Simulation summary

r2SCAN+SOC predicts that neutral Mo_Ni (site 3 of 3) in MoNi7 [P-6m2, #187] (24 atoms per supercell) has a density of states within about 0.4 eV of the Fermi energy of 1.250 states/eV per atom. DFT (r2SCAN) predicts that neutral Ne_i in Hf3Ti2In3 [P63/mcm, #193] (32 atoms per supercell) has a density of states within about 0.4 eV of the Fermi energy of 0.947 states/eV per atom. DFT-PBEsol predicts that N_O in PbFCl-type europium(III) oxychloride (sublattice concentration 1/8) has a density of states within about 0.4 eV of the Fermi energy of 1.712 states/eV per atom, a spin polarisation near the Fermi level of 99.96 %, a M_tot per cell of 47 μ_B and a maximum local spin moment of 6.105 μ_B. HISS gives Ti4N [Pm-3m, #221] a density of states within about 0.4 eV of the Fermi energy of 0.672 states/eV per atom. HSE12s gives Sc5Co2Ag [Fmmm, #69] a density of states within about 0.4 eV of the Fermi energy of 0.770 states/eV per atom. DFT-PBEsol gives Sr2Zn4InAl3 [P-4m2, #115] a density of states within about 0.4 eV of the Fermi energy of 0.378 states/eV per atom. DFT-PBEsol predicts that neutral V_Hf in HfIr3B4 [P-3, #147] (48 atoms per supercell) has a density of states within about 0.4 eV of the Fermi energy of 0.190 states/eV per atom. hybrid DFT (HSE06) gives Sc5Si3 [P63/mcm] a density of states within about 0.4 eV of the Fermi energy of 0.433 states/eV per atom.